Calculated properties

Ta3Al2SiC5 [P1, no. 1]
functional: revTPSS
remark: doubtful: it includes the strain energy of another functional's geometry
mixing enthalpy with respect to Cm Ta3Si3C5 and Cm Ta3Al3C5: 58.15 meV atom⁻¹